Task: estimate the RPBE//rev-vdW-DF2 result for HCOOH adsorbed on CO-precovered Rh(211) with 9.4 CO per nm² (surface cell area 1.07 nm²) (remark: the same calculation in rev-vdW-DF2 missed its lab check on clean surfaces).
Answer: binding energy to the surface (negative if bound) 0.36 eV and change in adsorption energy relative to the clean surface (positive = weaker binding) 0.74 eV